Computed values

At the rVV10 level, a Sb substitutional on Se (SbSe) (site 2 of 4) in indium gallium selenide InGa3Se4 (Pmm2, no. 25) (1 in every 16 substituted) (remark: doubtful) shows a total spin magnetic moment of the cell of 0.187 μB and a maximum atom-resolved spin moment of 0.048 μB.
According to DFT (PBEsol), the (10-10) surface of UPtSn (P-62m) (6.3 Å film) has a vacuum work function of 3.42 eV.
At the DFT (PBEsol) level, the (0001) surface of La2Pd6Al intermetallic (R-3m, no. 166) (11.6-Å-thick slab) shows an E_surf of 1.09 J m⁻².
According to hybrid DFT (HSE06), a (110) slab of Mg3Ir2Ag intermetallic (around 11 Å in thickness, indices relative to the ordered structure's axes) has a vacuum work function of 4.32 eV.
According to DFT-LDA, a Sn substitutional on Ga (SnGa) (site 2 of 3) in La2CuGa4Al3 intermetallic (C222, no. 21) (1 in every 12 substituted) has a mean density of states in a window of roughly ±0.4 eV centred on E_F of 0.330 states/eV per atom.
According to DFT (r2SCAN), the (11-20) surface of Y4Ag2InGa intermetallic (R-3m, no. 166) (5.1-Å-thick slab) has a mean density of states in a window of roughly ±0.2 eV centred on E_F of 0.845 states/eV per atom.
According to vdW-DF3-opt2, the (110) surface of AlNbO4 (aluminum niobate) (C2/c, no. 15) (8.6-Å-thick slab) has a valence band maximum below the vacuum level of 6.56 eV.
At the DFT (r2SCAN) level, WMn2Ga intermetallic (P4/mmm, no. 123) (remark: doubtful) shows an elastic tensor component C44 of 90.20 GPa, a Hill-averaged Poisson ratio of 0.300, a longitudinal wave velocity of the polycrystalline aggregate of 4.591 km/s, a v_t (polycrystal) of 2.456 km/s and a θ_D from elastic constants of 336.4 K.